Computed values

Q: What does r²SCAN give for Li4Ni2Pt3Ge (R-3m)?
A: The ρ is 11.11 g/cm³, the cohesive energy is 4.10 eV/atom and the D(EF) is 0.24 per eV per atom.

Q: What does r²SCAN give for K2NaPuF6 (Fm-3m)?
A: The ρ is 4.27 g/cm³, the energy above the convex hull of competing phases is 93 meV per atom and the cohesive energy is 4.49 eV/atom.

Task: estimate the r²SCAN result for TlMo2F7 (I4/mmm).
Answer: ρ 6.32 g/cm³, energy above the convex hull of competing phases 118 meV per atom and cohesive energy 4.29 eV/atom

Q: What does r²SCAN give for Mn3PtBe (R3m)?
A: The ρ is 9.38 g/cm³, the cohesive energy is 4.17 eV/atom and the D(EF) is 0.31 per eV per atom.

Q: What does r²SCAN give for Na2UTcO6 (P21/c)?
A: The ρ is 6.37 g/cm³, the energy above the convex hull of competing phases is 3 meV per atom and the cohesive energy is 5.56 eV/atom.

Task: estimate the GGA-PBE result for TmCo2ScO6 (Pmc21).
Answer: ρ 7.23 g/cm³ and energy above the convex hull of competing phases 47 meV per atom

Q: What does r²SCAN give for TbInS3 (Cmcm)?
A: The ρ is 5.75 g/cm³.

Q: What does optB86b-vdW give for antimony selenoiodide (SbSeI) (Pnma)?
A: The ρ is 5.37 g/cm³.
In the lab, it shows a density of 5.88 g/cm³ (298 K, X-ray).

Q: What does r²SCAN give for YMgB8 (Pmc21)?
A: The ρ is 3.34 g/cm³, the energy above the convex hull of competing phases is 62 meV per atom, the cohesive energy is 5.89 eV/atom and the D(EF) is 0.12 per eV per atom.

Task: estimate the r²SCAN+rVV10 result for Ag2ZrTe3 (C2/m).
Answer: ρ 6.87 g/cm³, energy above the convex hull of competing phases 7 meV per atom and cohesive energy 3.87 eV/atom

Task: estimate the r²SCAN result for BaAg2SiO4 (I222).
Answer: ρ 6.28 g/cm³, energy above the convex hull of competing phases 65 meV per atom and cohesive energy 4.99 eV/atom

Task: estimate the r²SCAN+U result for Fe2O(AsO4) (C2/c).
Answer: ρ 4.59 g/cm³

Task: estimate the GGA-PBE result for Cs4PtI2 (Pbam).
Answer: ρ 4.04 g/cm³ and cohesive energy 2.49 eV/atom

Task: estimate the r²SCAN result for cubic RbBH4 (F-43m).
Answer: ρ 2.00 g/cm³, energy above the convex hull of competing phases -120 meV per atom and cohesive energy 3.16 eV/atom
In experiments on RbBH4 (fcc, Fm-3m), the density is 1.919 g/cm³.

Q: What does r²SCAN give for Hg2RhTaO6 (R-3)?
A: The ρ is 10.88 g/cm³, the energy above the convex hull of competing phases is 100 meV per atom and the cohesive energy is 4.55 eV/atom.

Q: What does GGA-PBE give for CrOF (Pmn21)?
A: The ρ is 4.48 g/cm³, the energy above the convex hull of competing phases is 53 meV per atom and the cohesive energy is 5.02 eV/atom.

Task: estimate the r²SCAN+U result for Mg2Ni5O8 (Immm).
Answer: ρ 5.56 g/cm³ and D(EF) 0.183 per eV per atom

Task: estimate the r²SCAN result for Al2Cr4S7 (P1).
Answer: ρ 3.30 g/cm³, energy above the convex hull of competing phases 53 meV per atom, cohesive energy 4.21 eV/atom and D(EF) 0.05 per eV per atom

Task: estimate the r²SCAN result for Lu2ZrO4Te (P4/mmm).
Answer: ρ 8.66 g/cm³, energy above the convex hull of competing phases 64 meV per atom and cohesive energy 6.82 eV/atom

Q: What does r²SCAN give for CeFe8Al4 (I4/mmm)?
A: The ρ is 6.26 g/cm³, the energy above the convex hull of competing phases is 51 meV per atom, the cohesive energy is 4.48 eV/atom and the D(EF) is 0.54 per eV per atom.

Q: What does r²SCAN give for LiBi3O4F2 (Cm) (spin polarisation off)?
A: The ρ is 7.89 g/cm³ and the cohesive energy is 3.95 eV/atom.

Q: What does r²SCAN give for PbCr2Se4 (P2/m)?
A: The ρ is 6.15 g/cm³, the cohesive energy is 3.59 eV/atom and the D(EF) is 0.015 per eV per atom.

Q: What does r²SCAN give for K4Au5Sn (C2/m) (spin polarisation off)?
A: The ρ is 7.42 g/cm³, the cohesive energy is 2.72 eV/atom and the D(EF) is 0.22 per eV per atom.

Q: What does r²SCAN give for La4Si2Bi (Cc)?
A: The ρ is 6.30 g/cm³, the energy above the convex hull of competing phases is 18 meV per atom, the cohesive energy is 4.78 eV/atom and the D(EF) is 0.83 per eV per atom.